formula	symmetry	system	method	remark	result
amorphous HfO₂ with 6.7×10¹⁴ OH/cm²	-	reaction EtOH → OEt* + H* (by O-H scission; EtOH = ethanol), 1.19 nm² supercell, gas pressure 10 Pa	transition-state theory on r2SCAN+rVV10	this method missed its lab check on sticking probabilities; one patch of a glass that a learned potential made; the product can fall back, so it assumes a further step that takes 1 s; with estimated vibrations	base-10 logarithm of the per-site net rate in s⁻¹ at 150 °C, assuming no competing reactions -1.2; base-10 logarithm of the per-site net rate in s⁻¹ at 250 °C, assuming no competing reactions -3.3; base-10 logarithm of the per-site net rate in s⁻¹ at 350 °C, assuming no competing reactions -4.9; base-10 logarithm of the per-site net rate in s⁻¹ at 450 °C, assuming no competing reactions -6.1
low-density a-InGaZnO₄ (ρ = 4.75 g/cm³)	-	O atom (bonded to 2 Ga and 1 Zn; 2.88 Å from the defect) at an O vacancy holding one H (charge +1; as H on metal; the missing O was bonded to 2 In and 1 Ga; nearest metals Ga at 1.9 Å, In at 2.4 Å, In at 2.9 Å, Zn at 3.3 Å and Zn at 4.0 Å)	DFT-r2SCAN	not checked against measurements; a learned potential made the glass; without the cell's charged background, about 0.2 eV higher per unit of positive charge; with the core hole its sign may differ	O 1s binding energy shift in the initial-state approximation, relative to the O mean in the pristine film 0.54 eV; defect-induced initial-state shift in the O 1s binding energy of the same atom 0.12 eV
an O vacancy near the interface of amorphous Al2O3 on amorphous InGa3Zn2O8	-	2.4 Å into the amorphous InGa3Zn2O8 from interface 1, at a site bonded to 2 Ga + 2 Zn	TASK	one site in one model; includes a wider rearrangement of the stack; not converged with the cell's size; a lower structure may be missing; the same calculation in HSE06 missed its lab check	defect effective U parameter centered on charge state +1 -1.16 eV
θ-alumina	C2/m, no. 12	V(Al) center, lowest-energy structure taken separately for each charge	DFT-r2SCAN	the supercell may bias an open shell's anisotropy; not checked against measurements	lowest eigenvalue of the elastic dipole tensor in charge state -1, with the Fermi level at the VBM (positive for lattice expansion) -13.1 eV; median eigenvalue of P_ij for q = -1 and E_F = E_v (positive = lattice expansion) -4.5 eV; P_1 in the -1 charge state for E_F = E_v (elastic dipole principal values ordered P_1 ≥ P_2 ≥ P_3, positive for dilatation of the crystal) 7.0 eV